Calculated properties

- Hf$_4$C$_2$SiGe (P$\bar{6}$m2, hexagonal): HSE12 density of states within about 0.4 eV of the Fermi level 0.289 states/eV per atom
- hafnium zinc oxide (Hf$_3$ZnO) (Cmcm, orthorhombic), Ni substitutional on Zn, 1 in every 6 substituted: DFT-r2SCAN density of states within about 0.4 eV of the Fermi level 0.583 states/eV per atom
- cobalt hafnium silicide (Co$_2$HfSi$_2$) (I4/mmm, tetragonal), Bi substitutional on Si, 1 in every 10 substituted: DFT-PBEsol density of states within about 0.4 eV of the Fermi level 0.620 states/eV per atom
- Ir2HgO6 (P-31m), neutral Ir vacancy, 27-atom cell: DFT-PBEsol density of states within about 0.4 eV of the Fermi level 0.636 states/eV per atom, largest spin moment on one atom 0.001 μB
- rhodium nickel phosphide (RhNiP) (P4/nmm, tetragonal): AM05 density of states within about 0.4 eV of the Fermi level 0.216 states/eV per atom
- Fe$_6$Ni$_8$AlGa intermetallic (Cmmm, orthorhombic): DFT-HSE06 density of states within about 0.4 eV of the Fermi level 0.390 states/eV per atom, spin polarisation near the Fermi level -41.37 %, largest spin moment on one atom 3.222 μB
- niobium telluride (Nb$_5$Te$_4$) (I4/m, tetragonal), Mo substitutional on Nb (12-fold site), 1 in every 15 substituted: optPBE-vdW (remark: doubtful: the cells may differ in a second way, such as a distortion that only some of them made, so their differences needn't come from the stated change) density of states within about 0.4 eV of the Fermi level 0.480 states/eV per atom
- CrPd9Ag2 (P4/mmm), Cu substituting for Pd (site 1 of 4), 1 in 18: HISS (remark: not the ground state) density of states within about 0.4 eV of the Fermi level 0.364 states/eV per atom, spin polarisation near the Fermi level 23.91 %, net spin moment of the cell 4.871 μB, largest spin moment on one atom 3.666 μB
- MnCrIr$_6$ intermetallic (P$\bar{6}$m2, hexagonal): DFT (LDA) density of states within about 0.4 eV of the Fermi level 0.939 states/eV per atom, spin polarisation near the Fermi level 30.81 %, largest spin moment on one atom 2.081 μB
- GdNiGa$_4$ intermetallic (P2$_1$/m, monoclinic): DFT-r2SCAN density of states within about 0.4 eV of the Fermi level 0.297 states/eV per atom, spin polarisation near the Fermi level -0.58 %, largest spin moment on one atom 7.085 μB
- calcium palladium aluminum germanide (Ca$_3$PdAl$_3$Ge$_2$) (P31m, trigonal), Ga substitutional on Ge, 1 in every 6 substituted: DFT-HSE06 density of states within about 0.4 eV of the Fermi level 0.335 states/eV per atom
- TaPt$_8$ intermetallic (I4/mmm, tetragonal): DFT (LDA) density of states within about 0.4 eV of the Fermi level 0.786 states/eV per atom